Within r2SCAN+rVV10, a gain peak (mostly the antisymmetric C-H stretch of CH3 bonded to C) in the infrared difference spectrum (after less before, reacting groups only, field normal to the surface, 20 cm-1 line width) of the step Si-H* + Hf(NEtMe)4 → Si-Hf(NEtMe)3* + HNEtMe on H-saturated Si(100)-2×1 (two H per dimer, one on each Si) (1.2 nm² cell) (remark: the product may have lower forms) is found to have a band position (harmonic approximation) of 3087 cm-1. Within collision-limit rate theory on ωB97M-V//ωB97X-D3(BJ), the gas-phase protolysis GaF3 + (CH3)2NNH2 → Ga(CH3N(CH3)NH)F2 + HF (remark: this method missed its lab check on rates; no saddle was found, and the real rate may be far lower; the pair may be trapped as a complex) is found to have a log10 of the upper-bound bimolecular rate constant in cm³/(molecule·s) at 100 °C (high-pressure limit) of -13.9, a log10 of the upper-bound bimolecular rate constant in cm³/(molecule·s) at 200 °C (high-pressure limit) of -13.2, a log10 of the upper-bound bimolecular rate constant in cm³/(molecule·s) at 300 °C (high-pressure limit) of -12.7 and a log10 of the upper-bound bimolecular rate constant in cm³/(molecule·s) at 400 °C (high-pressure limit) of -12.3. a 6-atom nickel cluster supported on clean CoSi2(111) with Si-Co-Si trilayer termination (unreacted with the surface) was studied in RPBE (remark: the same calculation in r2SCAN+rVV10 missed its lab check; a larger cell may hold a lower, longer shape; rests on an intact structure that is metastable against reacting with the surface; the flat form isn't level), where its energy change on going from the flat-lying to the heaped or upright form equals 1.83 eV. the dissociation of adsorbed CH2C(O)CHCC into adsorbed CHC(O)CHCC and H on Rh(100) was studied in harmonic transition-state theory on rev-vdW-DF2 (remark: this method missed its lab check on barriers), where its log10(k_f/s⁻¹) at 200 °C equals 5.0, its log10(k_f/s⁻¹) at 300 °C equals 6.5, its log10(k_f/s⁻¹) at 400 °C equals 7.6 and its log₁₀(k_−1/s⁻¹), reverse step, per site with θ = 1 for each reacting adsorbate, T = 300 °C equals 8.6.